{"compound": "MoNi3Co2", "space_group": "P-6m2", "method": "PBEsol", "formation energy [eV/atom]": 0.1}